Simulation summary

r²SCAN with the coupling to phonons run on Nb-Cu-Cd compound Nb₈CuCd in P4mm, tetragonal, spin-orbit: if heavy finished: Sommerfeld coefficient γ (r2SCAN, SOC-corrected where applicable) = 39.43 mJ/(mol K²)